When Mn3V2O8 (Cmce) is calculated with r2SCAN+U, the one-dimensional rms displacement of Mn atoms at 0 K is 0.045 angstrom, the one-dimensional rms displacement of V atoms at 0 K is 0.038 angstrom and the one-dimensional rms displacement of O atoms at 0 K is 0.059 angstrom.
We ran DFT-r2SCAN on Rb₂ScSi₄O₁₀F (#87) and found that its one-dimensional rms displacement of Rb atoms at 0 K is 0.048 angstrom, its one-dimensional rms displacement of Sc atoms at 0 K is 0.040 angstrom, its one-dimensional rms displacement of Si atoms at 0 K is 0.041 angstrom, its one-dimensional rms displacement of O atoms at 0 K is 0.062 angstrom and its one-dimensional rms displacement of F atoms at 0 K is 0.069 angstrom.
When RaZnAsF (P4/nmm) is calculated with DFT-r2SCAN, the one-dimensional rms displacement of Ra atoms at 0 K is 0.034 angstrom, the one-dimensional rms displacement of Zn atoms at 0 K is 0.050 angstrom, the one-dimensional rms displacement of As atoms at 0 K is 0.044 angstrom and the one-dimensional rms displacement of F atoms at 0 K is 0.066 angstrom.
When CaTaAsO₆ (#163) is calculated with DFT-r2SCAN, the one-dimensional rms displacement of Ca atoms at 0 K is 0.049 angstrom, the one-dimensional rms displacement of Ta atoms at 0 K is 0.031 angstrom, the one-dimensional rms displacement of As atoms at 0 K is 0.034 angstrom and the one-dimensional rms displacement of O atoms at 0 K is 0.054 angstrom.